Compound & Symmetry & Method & B0 [GPa] \\
\hline
Al2Ga2GeAs2Se & C2, No. 5 & DFT-PBEsol & 64 \\